DFT results

Calculations on mobile holes (h⁺) in 2H-WSe2 (P6_3/mmc) with HSE06+SOC yield a max. power factor/τ (T = 300 K) of 11 ×10¹⁰ W/(m K² s), a max. power factor/τ (T = 600 K) of 25 ×10¹⁰ W/(m K² s) and a max. power factor/τ (T = 900 K) of 38 ×10¹⁰ W/(m K² s).
With HSE06+SOC, we obtain for holes in hexagonal antiperovskite Ba3SbN (P63/mmc) a max. power factor/τ (T = 300 K) of 3.5 ×10¹⁰ W/(m K² s), a max. power factor/τ (T = 600 K) of 13 ×10¹⁰ W/(m K² s) and a max. power factor/τ (T = 900 K) of 23 ×10¹⁰ W/(m K² s).
Calculations on n-type carriers in Sc3Cu2CsTe6 (C2/m) with HSE06+SOC yield a max. power factor/τ (T = 300 K) of 12 ×10¹⁰ W/(m K² s), a max. power factor/τ (T = 600 K) of 31 ×10¹⁰ W/(m K² s) and a max. power factor/τ (T = 900 K) of 45 ×10¹⁰ W/(m K² s).
Calculations on mobile holes (h⁺) in ScSe2 (C2/m) with HSE06+SOC yield a max. power factor/τ (T = 300 K) of 15 ×10¹⁰ W/(m K² s), a max. power factor/τ (T = 600 K) of 40 ×10¹⁰ W/(m K² s) and a max. power factor/τ (T = 900 K) of 61 ×10¹⁰ W/(m K² s).